First-principles data

Compound; System; Method; Remark; Result
methylated amorphous SiO2 (a model of SiOCH), with 2.8 Si-CH3 and 1.4 OH per nm²; reaction HCOOH → CH2O2(CH3)* (in which the surface's Si-C bond parts, with what it took from the surface in brackets), 1.45 nm² cell; optB88-vdW//r2SCAN+rVV10; "r2SCAN+rVV10 missed its lab check on barriers; one patch of a glass that a learned potential made; the slab may have a lower form"; "surface reaction barrier starting from the adsorbed state 3.23 eV; transition-state level, with the zero of energy at the separated reactants 2.38 eV"
bare beta-Si3N4(0001); "reaction HfCl3* → HfCl2* + Cl* (further dissociation; following HfCl4 → HfCl3* + Cl*; the grafted Hf is bonded to three N of the surface), 1.50 nm² cell"; RPBE//r2SCAN+rVV10; not checked against measurements; "activation barrier 0.82 eV; backward reaction barrier 0.16 eV"
clean W(110); reaction Si2Cl6 → Si2Cl3* + Cl* + Cl* + Cl* (in which further bonds part too), 1.13 nm² cell; optB88-vdW//r2SCAN+rVV10; "r2SCAN+rVV10 missed its lab check on barriers; a lower, reacted state exists"; surface reaction barrier starting from the adsorbed state 0.11 eV
clean Si(001)-2×1, with its top two layers of Ge; "reaction Si2H6(g) → SiH3* + SiH3* (dissociative adsorption; the two halves go to neighbouring atoms of two dimers in one row) at whichever two nearby dimer atoms give the lowest path (bare Ge and bare Ge), 2.36 nm² cell"; HSE06-D3(BJ)//r2SCAN+rVV10; r2SCAN+rVV10 missed its lab check on barriers; "barrier height referenced to the adsorbed state 0.96 eV; ΔE‡ measured from the infinitely separated reactants 0.22 eV; backward reaction barrier 2.07 eV; overall barrier height, largest energy difference between any state and a later, higher one 0.96 eV"
otherwise hydrogen-covered GaN(0001) surface; "reaction AlCl3(g) + NH2* → NH(AlCl2)* + HCl(g) (exchange with a surface group; the two bonds swap partners) at a surface Ga atom, H on three top atoms in four, a neighbouring Ga bears H, 1.05 nm² cell"; RPBE//r2SCAN+rVV10; "not checked against measurements; no saddle was found; the surface rearranged as it relaxed"; "barrier height referenced to the adsorbed state 1.85 eV; overall barrier height, largest energy difference between any state and a later, higher one, counting desorption 1.90 eV"
hydrogen-passivated (2×1) reconstruction of the silicon (001) surface, outside the reaction site; reaction SiH3CH3(g) → SiH2CH3* + H* (dissociative adsorption) at the two atoms of one dimer (bare Si and bare Si), 2.36 nm² cell; HSE06-D3(BJ)//r2SCAN+rVV10; r2SCAN+rVV10 missed its lab check on barriers; "barrier height referenced to the adsorbed state 0.22 eV; ΔE‡ measured from the infinitely separated reactants -0.37 eV; backward reaction barrier 2.16 eV"
otherwise H-covered Ge(001)-2×1 at ε∥ = −3.0%; reaction Cl* + H* → HCl(g) (recombinative desorption) at the two atoms of one dimer (Ge-Cl and Ge-H), 2.41 nm² cell; RPBE//r2SCAN+rVV10; r2SCAN+rVV10 missed its lab check on barriers; "activation barrier 1.50 eV; reverse barrier from the adsorbed products 0.10 eV; overall barrier height, largest energy difference between any state and a later, higher one, counting desorption 1.50 eV"
hydroxylated α-Al2O3(0001), with 15.3 bridging OH per nm²; reaction O-H* + Zr(NEtMe)4 → O-Zr(NEtMe)3* + HNEtMe (first ligand exchange), 1.37 nm² cell; r2SCAN+rVV10; this method missed its lab check on barriers; "barrier height referenced to the adsorbed state 0.46 eV; ΔE‡ measured from the infinitely separated reactants -0.91 eV; reverse barrier from the adsorbed products 0.01 eV"
clean TiN (100) facet; "reaction Zr(NMe2)4 → C8H23N4Zr* + H* (by C-H scission, on the surface's metal atoms; Zr(NMe2)4 = tetrakis(dimethylamido)zirconium) at a full inhibitor layer of aniline (bound by aniline → C6H6N* + ½ H2; 4.5 per nm²), 1.78 nm² cell"; r2SCAN+rVV10; "not checked against measurements; a higher saddle may lie on the way; an unconfirmed saddle; its electronic state is in doubt"; surface reaction barrier starting from the adsorbed state 3.03 eV
otherwise H-terminated 4H-SiC(000-1) with bilayer steps; reaction Cl* + H* → HCl(g) (recombinative desorption) at two neighbouring atoms of a step's edge (Si-Cl and Si-H), 2.62 nm² cell; r2SCAN+rVV10; "this method missed its lab check on barriers; a spin crossing wasn't calculated; no saddle was found"; activation barrier 4.14 eV
wurtzite CoO(0001) with 5.7 bridging OH per nm² (a model of cobalt's native oxide); reaction pyridine → C5H4N* + H* (by C-H scission), 1.40 nm² cell; optB88-vdW//r2SCAN+rVV10; "r2SCAN+rVV10 missed its lab check on barriers; a lower path may exist; includes a rearrangement of the surface; other bonds change too; this method nearly closes the oxide's gap"; surface reaction barrier starting from the adsorbed state 0.97 eV
bare Mo(110); reaction Si(OH)(OtBu)3 → Si(OH)(OtBu)2* + OtBu* (Si(OH)(OtBu)3 = tris(tert-butoxy)(hydroxy)silane), 1.12 nm² cell; RPBE//r2SCAN+rVV10; "r2SCAN+rVV10 missed its lab check on barriers; crowded by its periodic images; the adsorbed molecule has a nearly broken bond"; surface reaction barrier starting from the adsorbed state 0.22 eV
fluorinated wurtzite ZnO(10-10), with 11.9 F per nm²; ligand transfer F* + CCl4 → Cl* + CFCl3, which hands Cl to a top Zn atom (originally bonded to 4 F and 1 O), 1.34 nm² cell; rev-vdW-DF2//r2SCAN+rVV10; "r2SCAN+rVV10 missed its lab check on barriers; a higher saddle may lie on the way; the surface is metastable, as it has a lower form"; "E(TS) − E(adsorbed state) 0.58 eV; relative energy of the transition state, with the separated reactants as zero 0.23 eV; energy barrier of the back reaction from an intermediate 0.52 eV"
amorphous HfO2 with 6.7×10¹⁴ OH/cm²; "reaction C4H7O2* + H* → nPrCOOH at a full inhibitor layer of butanoic acid (bound by nPrCOOH + OH* → C4H7O2* + H2O; 5.0 per nm²), 1.19 nm² cell"; ωB97M-V//r2SCAN+rVV10; "r2SCAN+rVV10 missed its lab check on layers' densities and losses; one patch of a glass that a learned potential made"; "activation energy 1.47 eV; reaction energy excluding product desorption 1.47 eV; reaction energy including product desorption 2.78 eV; product desorption energy 1.31 eV"
amorphous Si2N2O; reaction Si-O + H2O → Si-OH + H-O of one molecule with one Si-O bond, mean over 3 typical bonds; rev-vdW-DF2 on r2SCAN+rVV10 geometries; "barely checked against measurements; a learned potential made the glass; probably about 0.2 eV too low, to judge by coupled cluster on molecules; at some sites the attacked bond doesn't fully break; at some sites it includes the molecule's move from another atom, where it may react more easily"; barrier to reaction from the molecule's energetically most favourable state beside the bond 2.28 eV
hydroxylated monoclinic ZrO2(-111) with 4.5 bridging OH nm⁻²; "reaction C4H12NSi* + H2 → C4H13NSi + H* at a full inhibitor layer of bis(dimethylamino)dimethylsilane (bound by SiMe2(NMe2)2 + H* → SiC4H12N* + C2H7N; 2.3 per nm²), 1.33 nm² cell"; ωB97M-V//r2SCAN+rVV10; "r2SCAN+rVV10 missed its lab check on layers' densities and losses; a higher saddle may lie on the way"; "surface reaction barrier starting from the adsorbed state 1.91 eV; transition-state level, with the zero of energy at the separated reactants 1.72 eV"